With r2SCAN molecular dynamics, we obtain for the recoil ejection of SiCl from the surface of (100) face of Si₀.₅Ge₀.₅ with a dimer reconstruction of 2×1 periodicity and one chemisorbed chlorine per dimer atom (individual trajectory after a 7.69 eV surface-normal kick toward the vacuum on SiCl as a whole, linked to the slab by 3 Si–Ge bonds, its Si located 2.03 Å below the uppermost atom, 1.22 nm² cell at 0 K) a sum of the sphere-projected local magnetic moments on the SiCl at 125.2 fs of 0.20 μB, a sum of the sphere-projected local magnetic moments on the SiCl at 150.55 fs of 0.19 μB and a sum of the sphere-projected local magnetic moments on the SiCl at 179.85 fs of 0.25 μB.